Calculated properties

| compound | symmetry | case | method | average Cl–O bond length over 2 bonds to the defect Cl [Å] |
|---|---|---|---|---|
| monoclinic ZrO2 | P21/c, monoclinic | defect pair of Cl substituting for O and Sr substituting for Zr (ClO–SrZr), charge state +4, 3-fold coordinated O site, C1 symmetry | HSE06 at r2SCAN's lattice | 1.613 |